Crystal  Case  Theory  Remark  Result
scission of surface-bound CCCC into surface-bound CCC and a carbon adatom on Ru(101̄5)  -  r2SCAN+rVV10//rev-vdW-DF2  not checked against measurements  ΔrE for separately adsorbed species -0.15 eV
reaction Mo(PhMe)* + O* → Mo(cyclo[C(CH2)CHCHCHCHCH])* + OH* on Mo(110)  -  rev-vdW-DF2  this method puts whole depositions too far uphill  ΔrE for separately adsorbed species 0.37 eV
a-SiO₂ (4.1 OH/nm²)  reaction [C2H3O2]* + RuCp2 → C5H5* + [C2H3O2]Ru(C5H5) (RuCp2 = bis(cyclopentadienyl)ruthenium) at a full inhibitor layer of acetic acid (bound by AcOH + OH* → C2H3O2* + H2O; 3.4 per nm²), 1.45 nm² cell  rev-vdW-DF2//r2SCAN+rVV10  not checked against measurements; one patch of a glass that a learned potential made; the slab has a lower form  final-state energy with products adsorbed, relative to reactants at infinite separation 1.20 eV